First-principles data

Calculations on GaI3 on an otherwise clean Cu(111) surface (undissociated, 1.14 molecules/nm²) with rev-vdW-DF2 (remark: partly dissociated, with a bond stretched by over 18%; at best metastable, as a reacted form is lower in r2SCAN+rVV10) yield a shortest I(adsorbate)-Cu(surface) bond length of 2.75 Å.
Calculations on EtI adsorbed on bare Cu2O(111) (undissociated, 0.81 molecules/nm²) with r²SCAN+rVV10 yield a shortest I(adsorbate)-Cu(surface) bond length of 2.45 Å, a largest change in I-C bond length on adsorption of 0.032 Å, a largest change in C-H bond length on adsorption of 0.006 Å and a largest C-C bond length change upon adsorption of -0.005 Å.